Crystal; System; Method; Remark; Result
amorphous In-Zn mixed oxide with a molar In-to-Zn ratio of 1:5; O atom (neighbours Zn at 1.84 Å (which has 4 O), Zn at 1.96 Å (4 O), Zn at 2.00 Å (5 O), In at 2.54 Å (5 O)), non-defective cell, melt-quench realization 2, spectrum broadened by 1 eV, photon energies calibrated using the experimental ZnO peak; LAK with a full core hole on r2SCAN geometries; "not checked against measurements; a learned potential made the glass"; "σ_peak (O K-edge absorption, 1st of 4 peaks) 0.71 Mb; peak absorption cross section at the oxygen K edge (2nd peak out of 4) 0.95 Mb; oxygen K-edge X-ray absorption cross section at peak 3 of 4 0.49 Mb; O K-edge absorption cross section at the 4th of 4 peaks 0.38 Mb"
In-Ga-Zn oxide (amorphous, 1:2:1 metal atomic ratio); "O atom (neighbours Ga at 1.94 Å (which has 5 O), Ga at 1.98 Å (5 O), Zn at 1.99 Å (4 O), Zn at 2.48 Å (4 O); 2.53 Å from the defect) at an O vacancy (charge 0; the missing O was bonded to 1 In and 2 Zn; nearest metals Zn at 1.6 Å, In at 1.6 Å, Zn at 1.9 Å, Ga at 3.4 Å and Ga at 3.6 Å), convolved with a 1 eV broadening function, energies calibrated on the observed peak of ZnO"; r2SCAN with half a core hole; "not checked against measurements; a learned potential made the glass"; "σ_peak (O K-edge absorption, 1st of 3 peaks) 1.18 Mb; peak absorption cross section at the oxygen K edge (2nd peak out of 3) 0.66 Mb; oxygen K-edge X-ray absorption cross section at peak 3 of 3 0.63 Mb"
amorphous In-Zn mixed oxide with a molar In-to-Zn ratio of 5:1; "O atom (of a hydroxyl; neighbours In at 2.15 Å (which has 5 O), In at 2.23 Å (5 O), In at 2.44 Å (6 O); H at 0.983 Å; 0.98 Å from the defect) at interstitial H (charge +1; as a hydroxyl; nearest metals In at 2.6 Å, In at 2.8 Å, In at 2.9 Å, In at 2.9 Å and In at 3.1 Å), convolved with a 1 eV broadening function, energies calibrated on the observed peak of ZnO"; r2SCAN with a full core hole; "not checked against measurements; a learned potential made the glass"; "σ_peak (O K-edge absorption, 1st of 3 peaks) 1.00 Mb; peak absorption cross section at the oxygen K edge (2nd peak out of 3) 1.39 Mb; oxygen K-edge X-ray absorption cross section at peak 3 of 3 0.43 Mb"
amorphous In-Zn mixed oxide with a molar In-to-Zn ratio of 1:2; O atom (neighbours Zn at 1.94 Å (which has 4 O), Zn at 1.98 Å (4 O), Zn at 2.00 Å (4 O), In at 2.16 Å (6 O)), non-defective cell, melt-quench realization 3, spectrum broadened by 1 eV, photon energies calibrated using the experimental ZnO peak; LAK with a full core hole on r2SCAN geometries; "not checked against measurements; a learned potential made the glass"; "σ_peak (O K-edge absorption, 1st of 3 peaks) 1.20 Mb; peak absorption cross section at the oxygen K edge (2nd peak out of 3) 0.82 Mb; oxygen K-edge X-ray absorption cross section at peak 3 of 3 0.44 Mb"